Relaxed structures from a DFT study of CH3CH2CH adsorbed on Al/Cu-terminated η2-CuAl(001) (axes b < c < a)

They can include metastable forms and reference structures, such as a clean host or a free molecule. Learned potentials proposed many of the starting structures, and made any amorphous part.

A slab (Al60C3Cu55H6), relaxed in rev-vdW-DF2 with the first 80 atoms held:
124
Lattice="11.861 0 0 -5.7262 10.3872 0 0 0 30" pbc="T T F"
Al 3.222 1.439 6
Cu 5.719 1.651 6.026
Al -0.295 3.516 6
Cu 2.202 3.728 6.026
Al 8.048 5.594 6
Cu -1.315 5.806 6.026
Al 4.531 7.671 6
Cu 7.028 7.883 6.026
Al 1.013 9.749 6
Cu 3.511 9.961 6.026
Al 8.217 1.863 6.053
Al 4.699 3.94 6.053
Al 1.182 6.018 6.053
Al -2.335 8.095 6.053
Al 6.008 10.173 6.053
Cu 1.074 1.818 7.314
Cu 9.417 3.895 7.314
Cu 5.9 5.973 7.314
Cu 2.382 8.05 7.314
Cu -1.135 10.128 7.314
Cu 10.333 1.429 7.399
Cu 6.815 3.507 7.399
Cu 3.298 5.584 7.399
Cu -0.219 7.662 7.399
Cu -3.737 9.739 7.399
Al 5.745 1.694 8.638
Al 2.228 3.772 8.638
Al -1.29 5.849 8.638
Al 7.054 7.926 8.638
Al 3.536 10.004 8.638
Al 2.954 0.985 8.86
Al -0.563 3.063 8.86
Al 7.78 5.14 8.86
Al 4.263 7.217 8.86
Al 0.745 9.295 8.86
Al 0.163 0.276 9.083
Al 8.507 2.353 9.083
Al 4.989 4.431 9.083
Al 1.472 6.508 9.083
Al -2.046 8.586 9.083
Cu 7.436 0.541 10.321
Cu 3.919 2.618 10.321
Cu 0.401 4.696 10.321
Cu -3.116 6.773 10.321
Cu 5.227 8.851 10.321
Cu 4.834 0.152 10.406
Cu 1.317 2.229 10.406
Cu -2.201 4.307 10.406
Cu 6.143 6.384 10.406
Cu 2.625 8.462 10.406
Al 9.552 0.107 11.668
Cu 0.189 0.319 11.694
Al 2.686 0.531 11.72
Al 6.035 2.185 11.668
Cu 8.532 2.397 11.694
Al -0.832 2.608 11.72
Al 2.517 4.262 11.668
Cu 5.015 4.474 11.694
Al 7.512 4.686 11.72
Al -1 6.34 11.668
Cu 1.497 6.551 11.694
Al 3.995 6.763 11.72
Al -4.518 8.417 11.668
Cu -2.02 8.629 11.694
Al 0.477 8.841 11.72
Cu 7.404 0.486 12.982
Cu 3.886 2.564 12.982
Cu 0.369 4.641 12.982
Cu -3.148 6.718 12.982
Cu 5.195 8.796 12.982
Cu 4.802 0.097 13.067
Cu 1.284 2.175 13.067
Cu -2.233 4.252 13.067
Cu 6.111 6.33 13.067
Cu 2.593 8.407 13.067
Al 0.214 0.362 14.305
Al 8.557 2.44 14.305
Al 5.04 4.517 14.305
Al 1.523 6.595 14.305
Al -1.995 8.672 14.305
Al 5.777 1.761 14.531
Al 2.264 3.842 14.533
Al 7.072 8.029 14.509
Al 3.575 10.078 14.534
Al -1.257 5.827 14.607
Al 7.757 5.169 14.706
Al 0.782 9.362 14.717
Al 2.98 1.017 14.775
Al -0.496 3.086 14.764
Al 4.285 7.263 14.753
Cu -2.91 7.135 15.947
Cu -0.288 7.558 15.917
Cu 10.244 1.309 16.086
Cu 6.729 3.355 16.068
Cu 3.215 5.437 16.073
Cu -3.76 9.543 16.135
Cu 7.686 0.987 16.183
Cu 4.165 3.016 16.189
Cu 0.631 5.172 16.241
Cu 5.483 9.292 16.172
Al 0.582 0.985 17.11
Al 8.954 3.145 17.125
Al 5.413 5.133 17.117
Al 1.862 7.211 17.12
Cu 7.869 5.305 17.192
Cu 0.813 9.418 17.198
Cu 3.038 1.047 17.3
Al 5.445 1.172 17.257
Cu -0.491 3.288 17.278
Al 1.99 3.368 17.304
Cu 4.354 7.37 17.252
Al 6.858 7.544 17.278
Al 3.289 9.613 17.295
Al -1.491 5.797 17.624
Al -1.704 8.843 17.611
C -1.574 7.321 18.989
H -2.548 7.196 19.506
H 0.535 7.461 19.482
C -0.444 7.411 20.01
H -0.504 9.56 20.372
H -0.397 6.487 20.617
C -0.545 8.619 20.946
H -1.5 8.607 21.495
H 0.273 8.634 21.682

A slab (Al60C3Cu55H6), relaxed in rev-vdW-DF2 with the first 80 atoms held:
124
Lattice="11.861 0 0 -5.7262 10.3872 0 0 0 30" pbc="T T F"
Al 3.222 1.439 6
Cu 5.719 1.651 6.026
Al -0.295 3.516 6
Cu 2.202 3.728 6.026
Al 8.048 5.594 6
Cu -1.315 5.806 6.026
Al 4.531 7.671 6
Cu 7.028 7.883 6.026
Al 1.013 9.749 6
Cu 3.511 9.961 6.026
Al 8.217 1.863 6.053
Al 4.699 3.94 6.053
Al 1.182 6.018 6.053
Al -2.335 8.095 6.053
Al 6.008 10.173 6.053
Cu 1.074 1.818 7.314
Cu 9.417 3.895 7.314
Cu 5.9 5.973 7.314
Cu 2.382 8.05 7.314
Cu -1.135 10.128 7.314
Cu 10.333 1.429 7.399
Cu 6.815 3.507 7.399
Cu 3.298 5.584 7.399
Cu -0.219 7.662 7.399
Cu -3.737 9.739 7.399
Al 5.745 1.694 8.638
Al 2.228 3.772 8.638
Al -1.29 5.849 8.638
Al 7.054 7.926 8.638
Al 3.536 10.004 8.638
Al 2.954 0.985 8.86
Al -0.563 3.063 8.86
Al 7.78 5.14 8.86
Al 4.263 7.217 8.86
Al 0.745 9.295 8.86
Al 0.163 0.276 9.083
Al 8.507 2.353 9.083
Al 4.989 4.431 9.083
Al 1.472 6.508 9.083
Al -2.046 8.586 9.083
Cu 7.436 0.541 10.321
Cu 3.919 2.618 10.321
Cu 0.401 4.696 10.321
Cu -3.116 6.773 10.321
Cu 5.227 8.851 10.321
Cu 4.834 0.152 10.406
Cu 1.317 2.229 10.406
Cu -2.201 4.307 10.406
Cu 6.143 6.384 10.406
Cu 2.625 8.462 10.406
Al 9.552 0.107 11.668
Cu 0.189 0.319 11.694
Al 2.686 0.531 11.72
Al 6.035 2.185 11.668
Cu 8.532 2.397 11.694
Al -0.832 2.608 11.72
Al 2.517 4.262 11.668
Cu 5.015 4.474 11.694
Al 7.512 4.686 11.72
Al -1 6.34 11.668
Cu 1.497 6.551 11.694
Al 3.995 6.763 11.72
Al -4.518 8.417 11.668
Cu -2.02 8.629 11.694
Al 0.477 8.841 11.72
Cu 7.404 0.486 12.982
Cu 3.886 2.564 12.982
Cu 0.369 4.641 12.982
Cu -3.148 6.718 12.982
Cu 5.195 8.796 12.982
Cu 4.802 0.097 13.067
Cu 1.284 2.175 13.067
Cu -2.233 4.252 13.067
Cu 6.111 6.33 13.067
Cu 2.593 8.407 13.067
Al 0.214 0.362 14.305
Al 8.557 2.44 14.305
Al 5.04 4.517 14.305
Al 1.523 6.595 14.305
Al -1.995 8.672 14.305
Al 5.783 1.768 14.536
Al 2.26 3.839 14.531
Al -1.252 5.92 14.531
Al 3.554 10.107 14.506
Al 7.085 7.902 14.611
Al 2.99 1.054 14.722
Al 4.239 7.247 14.704
Al -0.537 3.095 14.773
Al 7.849 5.166 14.767
Al 0.766 9.342 14.753
Cu 5.435 9.215 15.947
Cu -3.804 9.636 15.918
Cu 10.305 1.235 16.132
Cu 6.728 3.389 16.087
Cu 3.216 5.431 16.068
Cu -0.3 7.512 16.071
Cu 7.691 0.983 16.174
Cu 4.172 3.064 16.184
Cu 0.652 5.094 16.188
Cu -2.888 7.252 16.244
Al 8.927 3.065 17.11
Al 5.44 5.223 17.13
Al 1.901 7.21 17.114
Al -1.649 9.287 17.113
Cu 3.032 1.105 17.206
Cu 4.364 7.38 17.188
Al 5.503 1.303 17.299
Cu -0.478 3.127 17.294
Al 1.932 3.25 17.257
Al -1.524 5.447 17.301
Cu 7.854 5.369 17.282
Cu 0.842 9.444 17.251
Al 3.341 9.617 17.271
Al 0.512 0.575 17.586
Al 6.865 7.918 17.648
C -5.079 9.469 18.987
H -4.066 9.596 19.425
H 4.741 9.171 19.654
C 5.737 9.393 20.096
H 11.071 1.143 20.287
H 5.945 8.542 20.773
C 11.357 0.289 20.924
H 0.464 0.536 21.389
H 10.607 0.198 21.724

A slab (Al60C3Cu55H6), relaxed in rev-vdW-DF2 with the first 80 atoms held:
124
Lattice="11.861 0 0 -5.7262 10.3872 0 0 0 30" pbc="T T F"
Al 3.222 1.439 6
Cu 5.719 1.651 6.026
Al -0.295 3.516 6
Cu 2.202 3.728 6.026
Al 8.048 5.594 6
Cu -1.315 5.806 6.026
Al 4.531 7.671 6
Cu 7.028 7.883 6.026
Al 1.013 9.749 6
Cu 3.511 9.961 6.026
Al 8.217 1.863 6.053
Al 4.699 3.94 6.053
Al 1.182 6.018 6.053
Al -2.335 8.095 6.053
Al 6.008 10.173 6.053
Cu 1.074 1.818 7.314
Cu 9.417 3.895 7.314
Cu 5.9 5.973 7.314
Cu 2.382 8.05 7.314
Cu -1.135 10.128 7.314
Cu 10.333 1.429 7.399
Cu 6.815 3.507 7.399
Cu 3.298 5.584 7.399
Cu -0.219 7.662 7.399
Cu -3.737 9.739 7.399
Al 5.745 1.694 8.638
Al 2.228 3.772 8.638
Al -1.29 5.849 8.638
Al 7.054 7.926 8.638
Al 3.536 10.004 8.638
Al 2.954 0.985 8.86
Al -0.563 3.063 8.86
Al 7.78 5.14 8.86
Al 4.263 7.217 8.86
Al 0.745 9.295 8.86
Al 0.163 0.276 9.083
Al 8.507 2.353 9.083
Al 4.989 4.431 9.083
Al 1.472 6.508 9.083
Al -2.046 8.586 9.083
Cu 7.436 0.541 10.321
Cu 3.919 2.618 10.321
Cu 0.401 4.696 10.321
Cu -3.116 6.773 10.321
Cu 5.227 8.851 10.321
Cu 4.834 0.152 10.406
Cu 1.317 2.229 10.406
Cu -2.201 4.307 10.406
Cu 6.143 6.384 10.406
Cu 2.625 8.462 10.406
Al 9.552 0.107 11.668
Cu 0.189 0.319 11.694
Al 2.686 0.531 11.72
Al 6.035 2.185 11.668
Cu 8.532 2.397 11.694
Al -0.832 2.608 11.72
Al 2.517 4.262 11.668
Cu 5.015 4.474 11.694
Al 7.512 4.686 11.72
Al -1 6.34 11.668
Cu 1.497 6.551 11.694
Al 3.995 6.763 11.72
Al -4.518 8.417 11.668
Cu -2.02 8.629 11.694
Al 0.477 8.841 11.72
Cu 7.404 0.486 12.982
Cu 3.886 2.564 12.982
Cu 0.369 4.641 12.982
Cu -3.148 6.718 12.982
Cu 5.195 8.796 12.982
Cu 4.802 0.097 13.067
Cu 1.284 2.175 13.067
Cu -2.233 4.252 13.067
Cu 6.111 6.33 13.067
Cu 2.593 8.407 13.067
Al 0.214 0.362 14.305
Al 8.557 2.44 14.305
Al 5.04 4.517 14.305
Al 1.523 6.595 14.305
Al -1.995 8.672 14.305
Al 5.783 1.769 14.534
Al 2.26 3.838 14.533
Al -1.254 5.92 14.532
Al 3.553 10.106 14.507
Al 7.086 7.903 14.61
Al 2.991 1.052 14.719
Al 4.239 7.247 14.706
Al -0.537 3.096 14.774
Al 7.848 5.163 14.764
Al 0.767 9.341 14.753
Cu 5.433 9.213 15.945
Cu -3.807 9.636 15.919
Cu 10.306 1.236 16.129
Cu 6.725 3.388 16.086
Cu 3.212 5.433 16.069
Cu -0.301 7.514 16.073
Cu 7.691 0.983 16.172
Cu 4.168 3.066 16.185
Cu 0.649 5.093 16.189
Cu -2.887 7.254 16.247
Al 8.925 3.063 17.11
Al 5.438 5.225 17.125
Al 1.897 7.212 17.116
Al -1.652 9.291 17.115
Cu 3.022 1.109 17.2
Cu 4.354 7.385 17.192
Al 5.499 1.304 17.294
Cu -0.48 3.125 17.298
Al 1.928 3.251 17.262
Al -1.526 5.446 17.302
Cu 7.853 5.366 17.276
Cu 0.838 9.448 17.252
Al 3.341 9.623 17.277
Al 0.498 0.546 17.601
Al 6.852 7.891 17.633
C -5.111 9.429 18.99
H 5.771 9.291 19.494
H -3.027 9.737 19.517
C -3.996 9.537 20.027
H -3.606 7.406 20.285
H 1.57 0.03 20.678
C -3.844 8.29 20.902
H 7.081 8.073 21.441
H -3.041 8.409 21.646

A slab (Al60C3Cu55H6), relaxed in rev-vdW-DF2 with the first 80 atoms held:
124
Lattice="11.861 0 0 -5.7262 10.3872 0 0 0 30" pbc="T T F"
Al 3.222 1.439 6
Cu 5.719 1.651 6.026
Al -0.295 3.516 6
Cu 2.202 3.728 6.026
Al 8.048 5.594 6
Cu -1.315 5.806 6.026
Al 4.531 7.671 6
Cu 7.028 7.883 6.026
Al 1.013 9.749 6
Cu 3.511 9.961 6.026
Al 8.217 1.863 6.053
Al 4.699 3.94 6.053
Al 1.182 6.018 6.053
Al -2.335 8.095 6.053
Al 6.008 10.173 6.053
Cu 1.074 1.818 7.314
Cu 9.417 3.895 7.314
Cu 5.9 5.973 7.314
Cu 2.382 8.05 7.314
Cu -1.135 10.128 7.314
Cu 10.333 1.429 7.399
Cu 6.815 3.507 7.399
Cu 3.298 5.584 7.399
Cu -0.219 7.662 7.399
Cu -3.737 9.739 7.399
Al 5.745 1.694 8.638
Al 2.228 3.772 8.638
Al -1.29 5.849 8.638
Al 7.054 7.926 8.638
Al 3.536 10.004 8.638
Al 2.954 0.985 8.86
Al -0.563 3.063 8.86
Al 7.78 5.14 8.86
Al 4.263 7.217 8.86
Al 0.745 9.295 8.86
Al 0.163 0.276 9.083
Al 8.507 2.353 9.083
Al 4.989 4.431 9.083
Al 1.472 6.508 9.083
Al -2.046 8.586 9.083
Cu 7.436 0.541 10.321
Cu 3.919 2.618 10.321
Cu 0.401 4.696 10.321
Cu -3.116 6.773 10.321
Cu 5.227 8.851 10.321
Cu 4.834 0.152 10.406
Cu 1.317 2.229 10.406
Cu -2.201 4.307 10.406
Cu 6.143 6.384 10.406
Cu 2.625 8.462 10.406
Al 9.552 0.107 11.668
Cu 0.189 0.319 11.694
Al 2.686 0.531 11.72
Al 6.035 2.185 11.668
Cu 8.532 2.397 11.694
Al -0.832 2.608 11.72
Al 2.517 4.262 11.668
Cu 5.015 4.474 11.694
Al 7.512 4.686 11.72
Al -1 6.34 11.668
Cu 1.497 6.551 11.694
Al 3.995 6.763 11.72
Al -4.518 8.417 11.668
Cu -2.02 8.629 11.694
Al 0.477 8.841 11.72
Cu 7.404 0.486 12.982
Cu 3.886 2.564 12.982
Cu 0.369 4.641 12.982
Cu -3.148 6.718 12.982
Cu 5.195 8.796 12.982
Cu 4.802 0.097 13.067
Cu 1.284 2.175 13.067
Cu -2.233 4.252 13.067
Cu 6.111 6.33 13.067
Cu 2.593 8.407 13.067
Al 0.214 0.362 14.305
Al 8.557 2.44 14.305
Al 5.04 4.517 14.305
Al 1.523 6.595 14.305
Al -1.995 8.672 14.305
Al 5.787 1.77 14.528
Al -1.265 5.943 14.503
Al 7.089 7.995 14.525
Al 3.577 10.077 14.537
Al 2.248 3.767 14.612
Al 3.018 0.999 14.734
Al -0.561 3.139 14.816
Al 7.815 5.193 14.759
Al 4.287 7.267 14.76
Al 0.78 9.339 14.76
Cu 0.638 5.101 16.016
Cu 10.249 1.306 16.088
Cu 6.741 3.374 16.07
Cu 3.195 5.442 16.087
Cu -0.308 7.514 16.098
Cu -3.824 9.595 16.064
Cu 7.686 0.984 16.179
Cu 4.179 3.085 16.208
Cu -2.862 7.215 16.175
Cu 5.484 9.3 16.181
Al 0.616 1.053 17.061
Al 5.419 5.159 17.12
Al 1.884 7.216 17.129
Al -1.63 9.33 17.108
Cu 3.033 1.173 17.223
Al 8.931 3.067 17.154
Al 5.504 1.323 17.311
Cu 7.883 5.301 17.266
Al -1.501 5.464 17.279
Cu 4.352 7.38 17.264
Al 6.827 7.549 17.306
Cu 0.832 9.455 17.266
Al 3.304 9.623 17.311
Cu -0.473 3.258 17.397
Al 2.082 3.466 17.59
C 0.754 3.918 18.971
H 0.671 5.014 19.082
H -0.042 1.223 19.724
H 1.7 1.427 20.059
C 0.519 3.247 20.318
C 0.69 1.734 20.378
H -0.494 3.503 20.686
H 1.214 3.704 21.05
H 0.528 1.356 21.398

A slab (Al60C3Cu55H6), relaxed in rev-vdW-DF2 with the first 80 atoms held:
124
Lattice="11.861 0 0 -5.7262 10.3872 0 0 0 30" pbc="T T F"
Al 3.222 1.439 6
Cu 5.719 1.651 6.026
Al -0.295 3.516 6
Cu 2.202 3.728 6.026
Al 8.048 5.594 6
Cu -1.315 5.806 6.026
Al 4.531 7.671 6
Cu 7.028 7.883 6.026
Al 1.013 9.749 6
Cu 3.511 9.961 6.026
Al 8.217 1.863 6.053
Al 4.699 3.94 6.053
Al 1.182 6.018 6.053
Al -2.335 8.095 6.053
Al 6.008 10.173 6.053
Cu 1.074 1.818 7.314
Cu 9.417 3.895 7.314
Cu 5.9 5.973 7.314
Cu 2.382 8.05 7.314
Cu -1.135 10.128 7.314
Cu 10.333 1.429 7.399
Cu 6.815 3.507 7.399
Cu 3.298 5.584 7.399
Cu -0.219 7.662 7.399
Cu -3.737 9.739 7.399
Al 5.745 1.694 8.638
Al 2.228 3.772 8.638
Al -1.29 5.849 8.638
Al 7.054 7.926 8.638
Al 3.536 10.004 8.638
Al 2.954 0.985 8.86
Al -0.563 3.063 8.86
Al 7.78 5.14 8.86
Al 4.263 7.217 8.86
Al 0.745 9.295 8.86
Al 0.163 0.276 9.083
Al 8.507 2.353 9.083
Al 4.989 4.431 9.083
Al 1.472 6.508 9.083
Al -2.046 8.586 9.083
Cu 7.436 0.541 10.321
Cu 3.919 2.618 10.321
Cu 0.401 4.696 10.321
Cu -3.116 6.773 10.321
Cu 5.227 8.851 10.321
Cu 4.834 0.152 10.406
Cu 1.317 2.229 10.406
Cu -2.201 4.307 10.406
Cu 6.143 6.384 10.406
Cu 2.625 8.462 10.406
Al 9.552 0.107 11.668
Cu 0.189 0.319 11.694
Al 2.686 0.531 11.72
Al 6.035 2.185 11.668
Cu 8.532 2.397 11.694
Al -0.832 2.608 11.72
Al 2.517 4.262 11.668
Cu 5.015 4.474 11.694
Al 7.512 4.686 11.72
Al -1 6.34 11.668
Cu 1.497 6.551 11.694
Al 3.995 6.763 11.72
Al -4.518 8.417 11.668
Cu -2.02 8.629 11.694
Al 0.477 8.841 11.72
Cu 7.404 0.486 12.982
Cu 3.886 2.564 12.982
Cu 0.369 4.641 12.982
Cu -3.148 6.718 12.982
Cu 5.195 8.796 12.982
Cu 4.802 0.097 13.067
Cu 1.284 2.175 13.067
Cu -2.233 4.252 13.067
Cu 6.111 6.33 13.067
Cu 2.593 8.407 13.067
Al 0.214 0.362 14.305
Al 8.557 2.44 14.305
Al 5.04 4.517 14.305
Al 1.523 6.595 14.305
Al -1.995 8.672 14.305
Al 5.792 1.761 14.538
Al 2.311 3.847 14.495
Al 7.098 7.993 14.53
Al 3.58 10.067 14.531
Al -1.328 5.864 14.613
Al -0.525 3.058 14.704
Al 0.79 9.356 14.722
Al 2.983 1.03 14.754
Al 7.77 5.214 14.768
Al 4.279 7.259 14.777
Cu -0.272 7.546 15.922
Cu 0.619 5.062 15.959
Cu 10.238 1.288 16.068
Cu 6.753 3.375 16.087
Cu 3.138 5.469 16.134
Cu -3.833 9.599 16.07
Cu 7.705 0.981 16.186
Cu 4.184 3.057 16.172
Cu -2.805 7.204 16.245
Cu 5.453 9.263 16.189
Al 0.566 0.995 17.116
Al 8.979 3.133 17.132
Al 5.409 5.147 17.108
Al -1.623 9.281 17.095
Cu -0.477 3.24 17.192
Al 1.98 3.408 17.242
Cu 0.813 9.424 17.201
Cu 3.036 1.145 17.253
Al 5.518 1.296 17.302
Cu 7.943 5.318 17.283
Cu 4.273 7.324 17.305
Al 6.815 7.529 17.301
Al 3.222 9.495 17.257
Al 1.561 6.95 17.616
Al -1.195 5.684 17.676
C 0.12 6.511 19.026
H -0.293 7.527 19.2
H 1.999 4.495 19.813
H 0.379 3.756 19.888
C 1.043 4.492 20.371
C 0.416 5.882 20.392
H -0.516 5.832 20.987
H 1.084 6.559 20.958
H 1.261 4.133 21.388
